Computed values

## PtCo3CuAl3 [P4mm]
DFT-PBE results
E$_{form}$: -0.49 eV/atom

## Al$_6$WO$_{12}$ [R$\bar{3}$, #148]
DFT-PBEsol results
remark: without LO-TO splitting
top zone-centre optical mode: 880 1/cm

## Ti3PtSi4 [Pm], +0.5% uniaxial strain along [010]
PET-OMat-S (machine-learned potential) results
strain energy: 0.152 meV per atom
stress along the uniaxial loading direction (positive for tension): 0.646 GPa

## Nd$_3$Tl [Pm$\bar{3}$m, #221]
LDA+U results
net spin moment: 2.58 μB per atom